Calculations on In2B2O4SeS (space group Cm) with PBEsol yield a hole effective mass m_h* harmonically averaged over directions of 3.147 m_e.

Calculations on BaPtSeO6 (space group P312) with MS1 yield a hole effective mass m_h* harmonically averaged over directions of 4.602 m_e.

Calculations on CaMnTe2O8 (space group C2/m) with r2SCAN yield a hole effective mass m_h* harmonically averaged over directions of 0.462 m_e and a largest single-site spin moment (m_max) of 2.612 μ_B.

Calculations on AlGa5PAs5 (space group P3m1, no. 156) with r2SCAN yield a hole effective mass m_h* harmonically averaged over directions of 0.186 m_e.

Calculations on NbLu3O7 (space group Cmcm, no. 63) with PBEsol yield a hole effective mass m_h* harmonically averaged over directions of 3.413 m_e, a Hill-averaged shear modulus G_H of 89.55 GPa, a Young's modulus E in the Hill approximation of 225.6 GPa, a VRH Poisson's ratio of 0.260 and a polycrystalline longitudinal sound velocity of 5.553 km s⁻¹.

Calculations on ZnCdMg2O4 (space group I-42m, no. 121) with AM05 yield a hole effective mass m_h* harmonically averaged over directions of 0.685 m_e, a Hill-averaged shear modulus G_H of 36.00 GPa, a Young's modulus E in the Hill approximation of 98.21 GPa, an elastic stiffness coefficient c11 of 148.4 GPa and an elastic stiffness coefficient c12 of 111.0 GPa.

Calculations on MnMg2I6 (space group C2/m, no. 12) with rVV10 (remark: doubtful) yield a hole effective mass m_h* harmonically averaged over directions of 1.528 m_e.

With HSE06, we obtain for BiYK2Se3S (space group Pm, no. 6) a hole effective mass m_h* harmonically averaged over directions of 0.980 m_e and an enthalpy of mixing ΔH_mix from the P2/m end members K2YBiS4 and K2YBiSe4 of 1.126 meV atom⁻¹.

Calculations on Al2GaIn3P6 (space group P-4m2, no. 115) with r2SCAN yield a hole effective mass m_h* harmonically averaged over directions of 0.258 m_e.

Calculations on InLiSe2 (space group P-4m2, no. 115) with LMBJ yield a hole effective mass m_h* harmonically averaged over directions of 0.661 m_e.

Calculations on MoZnO4 (space group I41/a, no. 88) with r2SCAN yield a hole effective mass m_h* harmonically averaged over directions of 3.014 m_e and a frequency of the highest optical mode at Γ in the computed cell of 870.8 cm⁻¹.

Calculations on ZnCd4S4Se (space group R3m, no. 160) with r2SCAN yield a hole effective mass m_h* harmonically averaged over directions of 0.353 m_e.

Calculations on LiLuSTe (space group P3m1) with r2SCAN yield a hole effective mass m_h* harmonically averaged over directions of 0.365 m_e.

Calculations on Ca3BaTe4 (space group Cmmm, no. 65) with r2SCAN+rVV10 yield a hole effective mass m_h* harmonically averaged over directions of 0.360 m_e.

Calculations on Ga2Zn2O5 (space group R3m, no. 160) with r2SCAN yield a hole effective mass m_h* harmonically averaged over directions of 1.306 m_e.

Calculations on MgGeO3 (space group C2/m, no. 12) with PBEsol yield a hole effective mass m_h* harmonically averaged over directions of 2.879 m_e, a Hill-averaged shear modulus G_H of 69.64 GPa, a Young's modulus E in the Hill approximation of 176.2 GPa, a VRH Poisson's ratio of 0.265 and a polycrystalline longitudinal sound velocity of 7.024 km s⁻¹. Experimentally, MgGeO3 (ilmenite structure, R-3) has a longitudinal speed of sound of 7.97 km/s (polycrystal).

With LDA, we obtain for Ca2BaO3 (space group Immm, no. 71) a hole effective mass m_h* harmonically averaged over directions of 0.859 m_e.

Calculations on CaAgI2Br (space group C2) with PBEsol+D3(BJ) yield a hole effective mass m_h* harmonically averaged over directions of 1.127 m_e.

With OFR2, we obtain for Cs2SrH4 (space group I4/mmm) a hole effective mass m_h* harmonically averaged over directions of 1.224 m_e.

Calculations on Sc2GaAlN4 (space group C2/m) with PBEsol yield a hole effective mass m_h* harmonically averaged over directions of 0.602 m_e, a Hill-averaged shear modulus G_H of 133.6 GPa, a Young's modulus E in the Hill approximation of 334.8 GPa, a VRH Poisson's ratio of 0.254 and a polycrystalline longitudinal sound velocity of 8.965 km s⁻¹.

Calculations on V2HgO6 (space group Amm2, no. 38) with PBEsol (remark: doubtful) yield a hole effective mass m_h* harmonically averaged over directions of 2.642 m_e.

With BEEF-vdW, we obtain for NbTl2IO6 (space group R3m, no. 160) a hole effective mass m_h* harmonically averaged over directions of 0.868 m_e, an elastic stiffness coefficient c11 of 64.90 GPa, an elastic stiffness coefficient c12 of 32.08 GPa, an elastic stiffness coefficient c13 of 8.85 GPa, an elastic stiffness coefficient c33 of 52.44 GPa and an elastic stiffness coefficient c44 of 4.83 GPa.

With PBEsol, we obtain for Al2PAs (space group C2/m) a hole effective mass m_h* harmonically averaged over directions of 0.432 m_e, a Hill-averaged shear modulus G_H of 38.18 GPa, a Young's modulus E in the Hill approximation of 97.25 GPa, a VRH Poisson's ratio of 0.274 and a H_V (empirical estimate) of 5.765 GPa.

With HLE16, we obtain for CsLiZnTe2 (space group I-4m2) a hole effective mass m_h* harmonically averaged over directions of 0.861 m_e.

With LDA, we obtain for Zn4RhSc (space group F-43m, no. 216) a hole effective mass m_h* harmonically averaged over directions of 0.149 m_e.

With r2SCAN+D3(BJ), we obtain for SnCdNa2Se4 (space group I-4, no. 82) a hole effective mass m_h* harmonically averaged over directions of 0.578 m_e.

Calculations on In2LiNaSe4 (space group I-4, no. 82) with PBEsol yield a hole effective mass m_h* harmonically averaged over directions of 0.494 m_e, a Hill-averaged shear modulus G_H of 9.24 GPa, a Young's modulus E in the Hill approximation of 25.20 GPa, an elastic stiffness coefficient c11 of 41.33 GPa and an elastic stiffness coefficient c12 of 24.31 GPa.

With TASK, we obtain for ZnCd4Se5 (space group I-4m2, no. 119) a hole effective mass m_h* harmonically averaged over directions of 0.350 m_e.

Calculations on CsCa2NaCl6 (space group R3, no. 146) with SCAN (remark: doubtful) yield a hole effective mass m_h* harmonically averaged over directions of 2.472 m_e.

Calculations on NaHSeO4 (space group I-4, no. 82) with PBEsol yield a hole effective mass m_h* harmonically averaged over directions of 2.701 m_e.

Calculations on NbLu2KO6 (space group R3, no. 146) with HSE03+SOC (remark: doubtful) yield a hole effective mass m_h* harmonically averaged over directions of 2.801 m_e.

With optPBE-vdW, we obtain for GaAl2B2N5 (space group Imm2) (remark: doubtful) a hole effective mass m_h* harmonically averaged over directions of 0.712 m_e.